Formula  Space group  System  Functional  Remark  Result
Ru₆₅Al₃₅ in amorphous form  -  liquid-quenched  DFT (PBEsol)  a learned potential made the glass  density 9.00 g/cm³
platinum dialuminide  No. 225  platinum vacancy (VPt)  PBEsol + dilute-defect thermodynamics  not checked against measurements  effective formation energy at low temperature (stoichiometric crystal) 1.64 eV
one Ca atom on free-standing monolayer h-BN with a single N vacancy  -  -  HSE06+rVV10 on r²SCAN+rVV10 geometries  not checked against measurements  barrier to pass through the sheet from where it lands (from above) 3.75 eV; barrier to pass through the sheet from where it lands (from below) 3.75 eV
H interstitial near where pseudomorphic Al₀.₂₅Ga₀.₇₅N meets the (0001) face of GaN  -  2.7 Å into the GaN from interface 1, the Ga face, (0001), of GaN against Al0.25Ga0.75N, bonded to 1 Ga + 1 N at charge +1, bonded to 3 Ga at charge -1  TASK  one site in one model; shallow levels aren't counted  stable charge with the Fermi level at the VBM of GaN 1 e; stable charge with the Fermi level at the CBM of GaN -1 e
near-interface O interstitial in Si₄O₅N₂/Si(001)  -  1.0 Å into the Si from interface 2, bonded to 2 Si at charge 0  HISS  one site in one model; shallow levels aren't counted  stable charge across the gap of Si 0.00 e
indium substituting for aluminum near the interface of amorphous Al₂O₃ on amorphous InGaZnO₄  -  0.2 Å from interface 1 in a-InGaZnO₄, coordinated by 5 O  HSE06 hybrid DFT  one site in one model; this method missed its lab check  transition level above valence band of amorphous InGaZnO4 (+2/0) 1.31 eV; transition level below conduction band of amorphous InGaZnO4 (+2/0) 1.31 eV; transition level above valence band of amorphous Al2O3 (+2/0) 0.93 eV; transition level below conduction band of amorphous Al2O3 (+2/0) 4.51 eV
amorphous In-Ga-Zn oxide (In:Ga:Zn = 2:2:1)  -  Zn atom (bonded to 5 O at 2.00 to 2.25 Å), defect-free, quenched sample 3  r2SCAN meta-GGA  such values missed their lab check; a learned potential made the glass  quadrupole coupling C_Q of ⁶⁷Zn 12.4 MHz; field-gradient asymmetry η 0.58
a-InGaZnO₄ obtained at a quenching rate of 3 K ps⁻¹  -  Zn atom (bonded to 4 O; 3.34 Å from the defect) at an O vacancy holding two H (charge 0; as two H on metals; the missing O was bonded to 3 In and 1 Zn; nearest metals Zn at 1.9 Å, In at 2.2 Å, In at 2.2 Å, In at 2.3 Å and Ga at 3.1 Å)  HSE06 on r²SCAN geometries  such values missed their lab check; a learned potential made the glass  quadrupole coupling C_Q of ⁶⁷Zn 16.1 MHz
gas-phase reaction between RhCl(PF₃)₂ and CH₃ yielding Rh(PF₃)₂ and CH₃Cl by abstraction  -  -  transition-state theory with Eckart tunneling on ωB97M-V//ωB97X-D3(BJ)  not checked against measurements  log10 of the rate constant in cm³ molecule⁻¹ s⁻¹ (100 °C, high-pressure limit) -16.5; log10 of the rate constant in cm³ molecule⁻¹ s⁻¹ (200 °C, high-pressure limit) -15.8; log10 of the rate constant in cm³ molecule⁻¹ s⁻¹ (300 °C, high-pressure limit) -15.3; log10 of the rate constant in cm³ molecule⁻¹ s⁻¹ (400 °C, high-pressure limit) -14.9
gaseous GaMe(NMe2)⁻  -  singlet, anion of: (dimethylamido)(methyl)gallium  ωB97X-D3(BJ)  -  zero-point energy 3.124 eV
the reaction SiI3N(CH3)2* → SiI2N(CH3)2* + I* on Si-terminated C49-TiSi2(021) (axes a < c < b)  -  -  rev-vdW-DF2  this method missed its lab check  activation barrier from the adsorbed reactant 0.30 eV; energy of the transition state relative to the gas-phase reactant -0.61 eV
amorphous Ga-Zn oxide (Ga:Zn = 1:5)  -  O atom (bonded to 4 Zn at 1.93 to 2.05 Å) (the higher in coupling of 2 such), defect-free, quenched sample 2  r2SCAN meta-GGA  such values missed their lab check; a learned potential made the glass  quadrupole coupling C_Q of ¹⁷O 1.58 MHz; field-gradient asymmetry η 0.89
dissociative ionization of gas-phase MnH(CO) by electron impact to give Mn(CO)⁺ + H + 2e⁻  -  -  ωB97M-V//ωB97X-D3(BJ)  not checked against measurements  thermochemical threshold energy at 0 K 9.26 eV
the gas-phase ligand exchange RuF5 + SiH2Cl2 → RuClF4 + SiH2ClF  -  -  transition-state theory with Eckart tunneling on r²SCAN-D4//ωB97X-D3(BJ)  not checked against measurements; overstated, as the saddle lies below the reactants  log10 of the rate constant in cm³ molecule⁻¹ s⁻¹ (100 °C, high-pressure limit) -9.6; log10 of the rate constant in cm³ molecule⁻¹ s⁻¹ (200 °C, high-pressure limit) -9.6; log10 of the rate constant in cm³ molecule⁻¹ s⁻¹ (300 °C, high-pressure limit) -10.0; log10 of the rate constant in cm³ molecule⁻¹ s⁻¹ (400 °C, high-pressure limit) -10.6
the gas-phase dissociative electron attachment e⁻ + TeH → Te + H⁻  -  -  CCSD(T)//ωB97X-D3(BJ)  not checked against measurements  thermochemical threshold energy at 0 K 1.97 eV
model 2 of the SiO₂/Si(001) interface  -  Si atom (bonded to 3 O at 1.62 Å and 1 Si at 2.44 Å; 1.1 Å from the defect's centre; 2.3 Å into the amorphous SiO2 from the interface) at an O vacancy (charge 0; 1.4 Å into the amorphous SiO2 from the interface) in a stack  PBEsol ΔSCF on HSE06 geometries  atoms' shifts narrowly missed their lab check; one small model of the interface; the frozen core made Si's shifts 12% too large in test molecules  core-level Si 2p binding-energy shift (relative to the same atom without the defect) -0.84 eV; initial-state part of the Si 2p shift (relative to the same atom without the defect) -0.07 eV; final-state (screening) part of the Si 2p shift (relative to the same atom without the defect) -0.77 eV
zinc-blende BP  F-43m  Y on B's site, neutral, Y relaxed off the site  r2SCAN meta-GGA  -  on-site force constant of Y (softest direction) 9.4 eV/Å²; on-site force constant of Y (intermediate direction) 25.7 eV/Å²; on-site force constant of Y (stiffest direction) 25.7 eV/Å²
adsorbate-free Mo(110) surface  -  ordered monolayer of the phosphonic acid C10H6F17O3P (R-PO(OH)2 → RPO3H* + ½ H2, R = 1H,1H,2H,2H-perfluorodecyl), grafting density 3.58 molecules/nm², 1 per simulation cell  rev-vdW-DF2  -  number of gauche bonds in the tails 0 per cell; mean number of bonds to the surface 3 per molecule; mean bond length from the molecule's O to the surface's Mo 2.24 Å
Al₇BN₈  No. 8  beryllium atom occupying a boron lattice site (BeB), atomically ordered alloy  HSE06 hybrid DFT  the host's gap may be too narrow; not checked against measurements  transition level above valence band (0/-1) 0.77 eV; transition level below conduction band (0/-1) 4.29 eV
[AlMe2Cl]2 adsorbed on α-cristobalite SiO2(101) with 4.9 single silanols per nm²  -  coverage 0.61 per nm², intact  ωB97M-V//r²SCAN+rVV10  the same calculation in r2SCAN+rVV10 missed its lab check; partly dissociated, with a bond stretched by over 18%  adsorption energy (negative if bound) -0.95 eV
Pca2_1 Hf₀.₅Zr₀.₅O₂ (101) slab in vacuum (8 cation layers)  -  c as the polar axis, Hf layers alternating with Zr layers, 37 Å² surface cell with 3 H₂O added to each side and 1 H⁺ removed from the positive side and placed on the negative side  r²SCAN+rVV10  not checked against measurements; some molecules are loosely bound and turn easily; sensitive to the arrangement of H; the k-mesh can miss a band edge  ionisation energy (polarization's positive face) 5.55 eV; ionisation energy (polarization's negative face) 5.97 eV; electron affinity (polarization's positive face) 1.09 eV; electron affinity (polarization's negative face) 1.50 eV; computed band gap (counting any surface states) 4.5 eV
Y-doped wurtzite GaN with Y on 16.7% of cation sites  -  (0001) film, equibiaxial strain -3%, one SQS realization, cell contents Ga₄₀Y₈N₄₈  r²SCAN+rVV10  not checked against measurements  electromechanical coupling kt² 1.3 %
product adduct in the gas-phase ligand-exchange reaction of MoO₂Br₂ with Si₂H₆ to give MoH(O)₂Br and SiH₃SiH₂Br  -  multiplicity = 1  ωB97X-D3(BJ)  -  entropy at 298 K and 1 bar relative to the separated reactants -147.9 J/(mol K); total Hirshfeld charge on the first reactant's atoms -0.03 e
β-Si3N4(0001) with 6.0 OH and 6.0 NH per nm²  -  reaction N-H* + Hf(NMe2)4 → N-Hf(NMe2)3* + HNMe2 (Hf(NMe2)4 = tetrakis(dimethylamido)hafnium) at a full inhibitor layer of bis(dimethylamino)dimethylsilane (bound by SiMe2(NMe2)2 + H* → SiC4H12N* + C2H7N; 2.0 per nm²), less one molecule per cell,, 1.50 nm² cell  optB88-vdW//r²SCAN+rVV10  not checked against measurements; other bonds change too; the slab has a lower form  reaction energy (from the separated reactants to the adsorbed products) -0.07 eV; reaction energy (from the separated reactants to the separated products) -0.51 eV